Simulation summary

Calculations on single Cd atom on free-standing monolayer 1H-WSe2 with one Se of the top layer substituted by O (where the adatom comes to rest after approaching the upper face) with r2SCAN+rVV10 (remark: this method missed its lab check) yield an out-of-plane position relative to the sheet center plane of 3.75 Å.